DFT results

r2SCAN+rVV10 gives Bi8Pd3Ca4 (space group P-4m2, tetragonal) a N(E_F) with SOC of 0.50 per eV per atom.
r2SCAN gives Rb2HgB9Se9 (space group P-1) a mean energy of the filled selenium 4p states measured from the valence band edge of -2.32 eV.
r2SCAN+U+rVV10 predicts that CuGa2(SeO3)4 (space group P21/c) has an occupation n_4p per Se atom of 2.1, a mean energy of the filled selenium 4p states measured from the valence band edge of -4.84 eV, an occupation n_2p per O atom of 4.9 and a mean energy of the filled oxygen 2p states measured from the valence band edge of -2.93 eV.
r2SCAN+rVV10 shifted to the HSE06 gap gives Sr3As2 (space group Pnma, orthorhombic) a refractive index along the a axis at 589 nm of 3.55, an index of refraction for b-polarized light (589 nm) of 3.05 and a c-axis refractive index at 589 nm of 3.45.
r2SCAN gives Zn2PdLa (space group Cmcm, orthorhombic) a volume of 20 Å^3/atom.
r2SCAN predicts that Pd12TiSb3 (space group P4/mmm, tetragonal) has a shortest Pd–Pd distance of 2.73 Å, a distance between the nearest titanium and palladium atoms of 2.73 Å and a distance between the nearest palladium and antimony atoms of 2.82 Å.
r2SCAN+rVV10 predicts that C6H8Be2F6N4 (space group C2/c) has an energy separation ΔE to the next valence band of 0.00 eV.
r2SCAN gives Zn2Pt2NiTi2Mg (space group P-4m2, tetragonal) an absolute value of eQV_zz/h at the titanium nucleus of 3.59 MHz, a highest nuclear quadrupole resonance frequency of titanium of 0.769 MHz, a Ni-site V_zz of -1.41 ×10²¹ V/m², a (V_xx − V_yy)/V_zz at the Ni site of 0.04, an absolute value of eQV_zz/h at the nickel nucleus of 5.52 MHz and a highest nuclear quadrupole resonance frequency of nickel of 2.76 MHz.